First-principles data

crystal  symmetry  case  method  remark  isotropic hyperfine coupling constant of ¹⁷⁷Hf [MHz]  axial hyperfine constant b of hafnium-177 with A∥ = a + 2b [MHz]
HfO2 (hafnium oxide)  Pca21  F-on-O substitution, charge 0, spin 1/2, on the O site with 3 Hf at a mean 2.10 Å, about C1 symmetry, nucleus: Hf with 7 O at 2.06 to 2.25 Å, 3.16 Å from the atom with the most spin  PBEsol on HSE06 geometries  hardly checked against measurements for such a metal; this charge is never the stable one; the electron may be partly the host's own; the orbital term is left out, and may be large; the isotropic part lacks core polarization  1.59  7.90